Calculated properties

| formula | system | functional | result |
|---|---|---|---|
| the transition state of the gas-phase ligand exchange Ni(CH2CHCH2)Cp + SiH2Cl2 → NiHCp + SiHCl2CH2CHCH2 | singlet path | ωB97X-D3(BJ) | r(Si–C) for the bond being formed 2.01 Å; Mayer bond order (MBO) of the Si–C bond being formed 0.73 |
| fourth transition state in the aqueous cleavage of the Si-C bond of Si(OH)3-CH2SiH3 (a cluster model of SiC or SiCO) by H3PO4 | 3 further explicit waters, etchant at 1 mol/L, dissociative path; at this point: Si-O forms | B3LYP-D4/C-PCM | d(Si–C) for the bond to the leaving group 3.772 Å; imaginary frequency (absolute value) 103 cm-1; bond-forming Si–O distance 2.455 Å; angle between the incoming and leaving groups at the reaction center 55 deg |
| transition structure for gas-phase silyl-group transfer between Ir(CH<sub>2</sub>CHCH<sub>2</sub>)(CO)<sub>3</sub> and Si<sub>2</sub>H<sub>6</sub> to form Ir(SiH<sub>3</sub>)(CO)<sub>3</sub> and SiH<sub>3</sub>CH<sub>2</sub>CHCH<sub>2</sub> | S = 0 pathway, step 2 of 2 | ωB97X-D3(BJ) | Si–C distance (bond formed in the reaction) 2.11 Å; Si-C Mayer bond order (bond formed by the reaction) 0.76 |
| gas-phase reaction Si(CH3)3(OCH3) + Si(CH3)(OSiH3)3 → Si(CH3)4 + Si(OCH3)(OSiH3)3 | second reactant: a molecular model of a methyl; surface modeled: a low-k organosilicate | ωB97X-D3(BJ) | Si–C internuclear separation for the new bond in the first-listed product 1.88 Å; Mayer bond order of the first product's new silicon–carbon bond 1.12; net atomic charge of Si in the first product by Hirshfeld partitioning 0.39 e; Si-O bond length in the second product (bond formed by the reaction) 1.62 Å; MBO of the newly formed Si–O bond in product 2 1.24; Hirshfeld charge of the reaction-site Si atom in the second product 0.60 e |